Simulation summary

DD-r2SCAN predicts that lanthanum incorporated on the hafnium sublattice paired with a missing oxygen atom in monoclinic hafnium dioxide in P2<sub>1</sub>/c (O site with 3 Hf ligands, mean bond length 2.08 Å, net spin moment 0 μB when the charge is +1 and 1 μB when it is 0) has a configuration coordinate displacement ΔQ for the +1/0 transition of 3.39 amu^½ Å and a peak atomic displacement for the +1/0 charge-state pair of 0.33 angstrom.